Computed values

Ti5GaSb2 (space group I4/mcm); DFT-PBEsol; elastic stiffness coefficient c33 220.0 GPa; elastic stiffness coefficient c44 58.19 GPa; VRH Poisson's ratio 0.267; longitudinal wave velocity of the polycrystalline aggregate 5.824 km s⁻¹; transverse acoustic velocity v_T in polycrystalline form 3.282 km s⁻¹; θ_D^el 421.4 K
MgZr3C2 (space group P63/mmc); DFT-r2SCAN; density of states within about 0.4 eV of the Fermi energy 0.515 states/eV per atom
(100) CaPt3Si surface (space group No. 107), 8.0 Å film; DFT-PBEsol; electron work function 4.15 eV
Mg5Zn4Al4 (space group P-1), neutral Zn-on-Mg antisite (4-fold site), 26-atom cell, from the pure elements; DFT-r2SCAN; E_form 0.05 eV
Ga2S2Te (space group No. 109), Al atom occupying a Ga lattice site (Al_Ga), 1 in 12; DFT-HSE06; unit-cell edge length a 7.158 Å; c-axis lattice parameter 10.28 Å; average nearest-neighbor distance at the 4-coordinate dopant site 2.365 Å; relative change in mean atomic volume -0.165 %
La3In2Ga (space group P-3m1); TM; density of states within about 0.2 eV of the Fermi energy 0.511 states/eV per atom
orthorhombic FeSi2, Li atom occupying a Si lattice site (Li_Si) (site 1 of 2), 1 in 16; DFT-PBEsol; total magnetic moment per cell 1.001 μB; maximum spin magnetic moment on a single atom 0.443 μB
TiO (space group No. 189), Ce atom occupying a Ti lattice site (Ce_Ti) (6-fold site), 5.56% Ce; DFT-HSE06 (remark: doubtful: the average over energy may be far from the value at the Fermi level itself, and can even change the other way); density of states within about 0.4 eV of the Fermi energy 0.086 states/eV per atom
Ta3NbAs4Se4 (space group C2); DFT-PBEsol (remark: doubtful: the cell and its end members may not have kept one structure); enthalpy of mixing ΔH_mix from the Immm end members TaAsSe and NbAsSe -1.365 meV/atom
ilmenite-type ZnGeO3 (space group R-3); DFT-PBEsol; average volume per atom 9.9 Å³/atom
H4CoO2Br2 (space group No. 12); TM; maximum spin magnetic moment on a single atom 2.576 μB
(001) Hf2Zr2C3 surface (space group No. 2), 5.6 Å film; DFT-PBEsol; electron work function 3.05 eV
Ag5Al2 (space group No. 2), Ga atom occupying an Al lattice site (Ga_Al), 1 in 8; DFT-HSE06; substitution energy E_sub 0.15 eV
NaAuPbTe2 (space group P-1); DFT-HSE06; theoretical widest gap in the density of states around E_F 1.543 eV; theoretical energy of the lowest unoccupied state relative to the highest occupied state 1.543 eV
MgIr2Sn2 (space group No. 164); DFT-r2SCAN; unit-cell edge length a 4.472 Å; c-axis lattice parameter 5.428 Å; density 11.41 g cm⁻³; average distance from each atom to its closest neighbor 2.688 Å; shortest interatomic distance 2.673 Å
chalcopyrite ZnGeP2, Cd atom occupying a Ge lattice site (Cd_Ge), 12.5% Cd; DFT-r2SCAN; unit-cell edge length a 5.435 Å; c-axis lattice parameter 10.91 Å; average nearest-neighbor distance at the 4-coordinate dopant site 2.515 Å; relative change in mean atomic volume 1.279 %